| crystal | case | method | remark | result |
|---|---|---|---|---|
| amorphous SiO₂ with 4.1×10¹⁴ OH/cm² | reaction O-H* + Ru(acac)3 → O-Ru(acac)2* + Hacac (Ru(acac)3 = tris(acetylacetonato)ruthenium) at a full inhibitor layer of bis(dimethylamino)dimethylsilane (bound by SiMe2(NMe2)2 + H* → SiC4H12N* + C2H7N; 2.1 per nm²), 1.45 nm² periodic slab, gas held at 10 Pa | transition-state theory on rev-vdW-DF2//r²SCAN+rVV10 | not checked against measurements; crowded by its periodic images; one patch of a glass that a learned potential made; the slab has a lower form; with estimated vibrations | log10 of the net rate per site in s⁻¹ at 150 °C, ignoring competing reactions -36.5; log10 of the net rate per site in s⁻¹ at 250 °C, ignoring competing reactions -30.5; log10 of the net rate per site in s⁻¹ at 350 °C, ignoring competing reactions -26.4 |
| amorphous HfO₂ with 6.7×10¹⁴ OH/cm² | reaction O-H* + HfCp2Me2 → O-Hf(C5H5)Me2* + CpH (HfCp2Me2 = bis(cyclopentadienyl)dimethylhafnium) at a full inhibitor layer of trimethoxy(propyl)silane (bound by Si(nPr)(OMe)3 + H* → SiC5H13O2* + CH4O; 2.5 per nm²), 1.19 nm² periodic slab, gas held at 10 Pa | transition-state theory on ωB97M-V//r²SCAN+rVV10 | not checked against measurements; from a constrained structure, not a true saddle; one patch of a glass that a learned potential made; other bonds change too; the final products' energy is unknown; with estimated vibrations | log10 of the net rate per site in s⁻¹ at 150 °C, ignoring competing reactions -41.9; log10 of the net rate per site in s⁻¹ at 250 °C, ignoring competing reactions -34.4; log10 of the net rate per site in s⁻¹ at 350 °C, ignoring competing reactions -29.3 |
| clean Ru(0001) | reaction [C5H7O2]* + Ru(chd)(CO)3 → [C5H7O2]Ru(chd)(CO)2* + CO (Ru(chd)(CO)3 = tricarbonyl(1,3-cyclohexadiene)ruthenium) at a full inhibitor layer of acetylacetone (enol) (bound by Hacac → C5H7O2* + ½ H2; 2.5 per nm²), less one molecule per cell,, 1.57 nm² periodic slab, gas held at 10 Pa | transition-state theory on r²SCAN+rVV10 | not checked against measurements; an unconfirmed saddle; the product can fall back, so it assumes a further step that takes 1 s; with estimated vibrations | log10 of the net rate per site in s⁻¹ at 150 °C, ignoring competing reactions -23.2; log10 of the net rate per site in s⁻¹ at 250 °C, ignoring competing reactions -18.7; log10 of the net rate per site in s⁻¹ at 350 °C, ignoring competing reactions -14.3 |
| amorphous Al₂O₃ with 7.2×10¹⁴ OH/cm² | reaction Si3H8 → SiH(SiH3)2* + H*, 1.11 nm² periodic slab, gas held at 10 Pa | transition-state theory on HSE06-D3(BJ)//r²SCAN+rVV10 | r2SCAN+rVV10 missed its lab check on sticking probabilities; a higher saddle may lie on the way; a product has no bond to the surface, and might desorb; includes a surface proton's move; one patch of a glass that a learned potential made; the product can fall back, so it assumes a further step that takes 1 s; the slab has a lower form; with estimated vibrations | log10 of the net rate per site in s⁻¹ at 150 °C, ignoring competing reactions -11.8; log10 of the net rate per site in s⁻¹ at 250 °C, ignoring competing reactions -12.4; log10 of the net rate per site in s⁻¹ at 350 °C, ignoring competing reactions -12.8; log10 of the net rate per site in s⁻¹ at 450 °C, ignoring competing reactions -13.0 |
| amorphous Si₃N₄, surface groups: 4.3 NH₂/nm² + 4.3 NH/nm² | reaction N-H* + MoO2Cl2 → N-MoO2Cl* + HCl at a full inhibitor layer of butylamine (bound by BuNH2 → C4H11N*; 1.7 per nm²), less one molecule per cell,, 1.16 nm² periodic slab, gas held at 10 Pa | transition-state theory on rev-vdW-DF2//r²SCAN+rVV10 | not checked against measurements; from a constrained structure, not a true saddle; its edge-sharing tetrahedra may be unusually reactive; one patch of a glass that a learned potential made; the products lie above the transition state; the slab has a lower form; with estimated vibrations | log10 of the net rate per site in s⁻¹ at 250 °C, ignoring competing reactions 4.2; log10 of the net rate per site in s⁻¹ at 400 °C, ignoring competing reactions 4.1; log10 of the net rate per site in s⁻¹ at 550 °C, ignoring competing reactions 4.0 |
| bare W(110) | reaction ZrCl4 → ZrCl3* + Cl* at a full inhibitor layer of aniline (bound by aniline → C6H6N* + ½ H2; 2.0 per nm²), 1.48 nm² cell, gas at 10 Pa | transition-state theory on optB88-vdW//r²SCAN+rVV10 | not checked against measurements; no saddle was found; other bonds change too; the product can fall back, so it assumes a further step that takes 1 s; the products lie above the transition state; the reference layer relaxed to a lower form; with estimated vibrations | log10 of the net rate per site in s⁻¹ at 150 °C, ignoring competing reactions -0.1; log10 of the net rate per site in s⁻¹ at 250 °C, ignoring competing reactions -0.1; log10 of the net rate per site in s⁻¹ at 350 °C, ignoring competing reactions -0.1 |
| clean Cu(111) | reaction Mo(MeCp)(CO)2(NO) → C8H6MoNO3* + H* (by C-H scission; Mo(MeCp)(CO)2(NO) = dicarbonyl(methylcyclopentadienyl)(nitrosyl)molybdenum), 0.88 nm² periodic slab, gas held at 10 Pa | transition-state theory on r²SCAN+rVV10 | this method missed its lab check on sticking probabilities; a lower path may exist; assumes that the H is carried off; with estimated vibrations | log10 of the net rate per site in s⁻¹ at 150 °C, ignoring competing reactions -5.0; log10 of the net rate per site in s⁻¹ at 250 °C, ignoring competing reactions -4.0; log10 of the net rate per site in s⁻¹ at 350 °C, ignoring competing reactions -3.6; log10 of the net rate per site in s⁻¹ at 450 °C, ignoring competing reactions -3.3 |
| pristine (100) surface of TiN | reaction [C2H6N]* + RuCp2 → C5H5* + [C2H6N]Ru(C5H5) (RuCp2 = bis(cyclopentadienyl)ruthenium) at a full inhibitor layer of bis(dimethylamino)dimethylsilane (bound by SiMe2(NMe2)2 → SiC4H12N* + C2H6N*; 1.1 per nm²), 1.78 nm² periodic slab, gas held at 10 Pa | transition-state theory on rev-vdW-DF2//r²SCAN+rVV10 | not checked against measurements; a structure isn't fully relaxed; an upper limit; assumes that the by-product leaves freely; from a constrained structure, not a true saddle; its electronic state is in doubt; the final products' energy is unknown; with estimated vibrations | log10 of the net rate per site in s⁻¹ at 150 °C, ignoring competing reactions -36.3; log10 of the net rate per site in s⁻¹ at 250 °C, ignoring competing reactions -29.3; log10 of the net rate per site in s⁻¹ at 350 °C, ignoring competing reactions -24.5 |